First-principles data

Crystal, System, Method, Total spin population on the Ge atoms [electrons], Total spin population on the O atoms [electrons], Total spin population on the Tc atoms [electrons]
argutite (germanium dioxide), "Tc(Ge), charge 0, spin 3/2, about D2h symmetry", DD-PBE0 on HSE06 geometries, 0.05, 0.57, 2.38